Calculated properties

rock-salt InN (Fm-3m); RPA@r2SCAN; enthalpy of formation: 0.11 eV/atom; vs measured: InN (P63mc): formation enthalpy = -0.0911 eV/atom (298 K)
MoNbS$_4$ (R3m, no. 160), periodic 2/2 multilayer; LDA; calculated bandgap: 0.00 eV